Computed values

formula & functional & remark & energy barrier measured from the isolated adsorbed reactants [eV] \\
\hline
C$_{2}$H$_{4}$ + O → CH$_{2}$CH + OH reaction with all species adsorbed on Ru(10-11) & r²SCAN+rVV10//rev-vdW-DF2 & the same calculation in rev-vdW-DF2 missed its lab check & 1.20 \\